First-principles data

According to LDA, magnesite (MgCO3) (R-3c) (+1.6% biaxial strain in the (10-10) plane, other dimensions held) has an E<sub>strain</sub> of 3.981 meV/atom and an average in-plane normal stress (+ tensile, − compressive) of 4.123 GPa.